Computed values

- the reaction CH3CH* → CH2CH* + H* on Ru(0001): r2SCAN+rVV10//rev-vdW-DF2 (remark: not checked against measurements) ΔE<sub>r</sub> (each adsorbed species calculated separately) -0.40 eV
- Mo(110) with 3.6 Br per nm² on its terrace, etch step *MoBr2 + *Br → MoBr3(g) (the Mo is an adatom, and takes Br from the terrace), 1.12 nm² cell: rev-vdW-DF2//r2SCAN+rVV10 (remark: not checked against measurements; other bonds change too; the open-shell product is less sure) ΔE<sub>rxn</sub> including desorption of the products 6.38 eV, desorption energy of the volatile product 5.91 eV, desorption energy of the gaseous product from its lowest adsorbed form found 5.97 eV